When SrB2SiS6 (P1) is calculated with vdW-DF3-opt1, the harmonic mean of the directional hole effective masses is 1.308 m_e.
When Al3BP3Sb (P3m1) is calculated with r²SCAN+SOC, the E_form is -0.2 eV per atom.
We ran DFT-PBEsol on WNi4 (I4/mmm) (on the lattice of WRh4) (remark: without LO-TO splitting) and found that its maximum zone-center phonon frequency (no LO-TO splitting) is 156 cm^-1.
We ran HSEsol on VMo (Cmmm) and found that its volume is 14 Å³/atom.
When GaB3P2Sb2 (#35) is calculated with DFT-PBEsol, the B0 is 107 GPa.
We ran DFT-PBEsol on CdZn3Te4 (#160) (+3% [11-20] uniaxial strain) (remark: doubtful) and found that its static k value is 12.
We ran DFT-r2SCAN on BeAlSiPN2 (#9) and found that its average high-frequency dielectric constant is 6.393 and its long-wavelength index of refraction (isotropic average) is 2.528.
We ran DFT-r2SCAN on Y6C3Se2S (C2/m) (+0.5% biaxial strain in the (001) plane) and found that its lattice parameter along the a axis is 6.536 angstrom, its cell parameter along the b axis is 11.32 angstrom, its c is 6.834 angstrom, its crystal density is 5.263 g cm⁻³, its average distance from each atom to its closest neighbor is 2.626 angstrom and its minimum first-shell distance around Se is 2.903 angstrom.